r²SCAN+U run on F11Fe2Tl7 (C2/m, #12) finished: magnetic moment per atom = 0.0 μB per atom
r²SCAN+rVV10 run on As2RaRb4 (I212121, #24) finished: ρ_calc = 4.26 g/cm³, energy above the convex hull of competing phases = 42 meV/atom, E_coh per atom = 2.18 eV/atom
r²SCAN run on SiYbZn (P63/mmc, #194) finished: ρ_calc = 7.59 g/cm³, energy above the convex hull of competing phases = -54 meV/atom, E_coh per atom = 3.31 eV/atom, electronic DOS g(EF) = 0.53 per eV per atom
r²SCAN run on CaGa2Pd3 (Imma, #74), no spin finished: calculated band-gap energy = 0.0 eV